DFT results

optB88-vdW//rev-vdW-DF2 predicts that the reaction Ru(acac)3* + H* → Ru(acac)2* + Hacac* on Al-terminated RuAl(100) (Hacac: acetylacetone (enol), acac: acetylacetonate) (remark: the same calculation in rev-vdW-DF2 missed its lab check; the path may rise further; only an estimate, as no saddle converged) has a reaction barrier referenced to the separately adsorbed reactants of 0.27 eV.
r2SCAN+rVV10//rev-vdW-DF2 predicts that *CH3CCCCH3 + *O → *CH3CCCCH2 + *OH on Mo(110) (remark: the same calculation in rev-vdW-DF2 missed its lab check) has a reaction barrier referenced to the separately adsorbed reactants of 1.49 eV.
rev-vdW-DF2 predicts that *CCHOH + *O → *CCHO + *OH on Ru(0001) (remark: this method missed its lab check; the top lies below the separated reactants or products) has a reaction barrier referenced to the separately adsorbed reactants of 0.43 eV.
optB88-vdW//rev-vdW-DF2 gives the reaction H2* + Cl* → HCl* + H* on Rh(111) precovered with 6.0 I per nm² (cell cross-section 1.01 nm^2) (remark: the same calculation in rev-vdW-DF2 missed its lab check on clean surfaces' barriers; DFT didn't follow the whole path) a reaction barrier referenced to the separately adsorbed reactants of 0.97 eV and a reverse activation barrier from the separately adsorbed products of 0.67 eV.
optB88-vdW//rev-vdW-DF2 predicts that the reaction IrF* + H* → Ir* + HF* on Ir(211) (remark: the same calculation in rev-vdW-DF2 missed its lab check; the saddle is only one stage's, and another may be higher; DFT didn't follow the whole path) has a reaction barrier referenced to the separately adsorbed reactants of 1.28 eV.
optB88-vdW//rev-vdW-DF2 predicts that the reaction of adsorbed Si3H8 with adsorbed I to form adsorbed SiH3SiH2SiH2 and adsorbed HI on the Si-terminated (10-12) facet of TaSi2 (remark: the same calculation in rev-vdW-DF2 missed its lab check; the surface itself rearranges; only an estimate, as no saddle converged) has a reaction barrier referenced to the separately adsorbed reactants of 1.25 eV.